Calculated properties

Hf(NEtMe)4 adsorbed on bare GaN(10-10), non-dissociative adsorption, θ = 0.55 nm⁻² / ωB97M-V//r²SCAN+rVV10 (remark: not checked against measurements; partly dissociated, with a bond stretched by over 18%) / E$_{ad}$ (negative values indicate attraction to the surface) -4.92 eV